Simulation summary

Compound	Symmetry	System	Functional	Remark	Result
HfO2	Pca21	N on O's site next to interstitial H, charge +1, spin 1/2, on the O site with 3 Hf at a mean 2.10 Å, about C1 symmetry, nucleus: O with 4 Hf at 2.12 to 2.31 Å, 2.56 Å from the atom with the most spin	DD-PBE0 on HSE06 geometries	this charge is never the stable one; the electron may be partly the host's own	isotropic hyperfine parameter a for ¹⁷O -7.85 MHz; electron–nuclear dipolar coupling constant T for ¹⁷O (A∥ = A_iso + 2T) -5.36 MHz; ¹⁷O CQ -0.97 MHz; net spin within the atom's Voronoi cell 0.030 electrons
alpha-Al2O3	-	Cd_Al, charge 0, spin 1/2, about C1 symmetry, nucleus: O with 3 Al at 1.81 to 1.92 Å and 1 Cd at 2.05 Å, 2.81 Å from the atom with the most spin	r2SCAN on HSE06 geometries	in a test radical the isotropic part was over 25% off the all-electron value	isotropic hyperfine parameter a for ¹⁷O -7.76 MHz; electron–nuclear dipolar coupling constant T for ¹⁷O (A∥ = A_iso + 2T) -10.7 MHz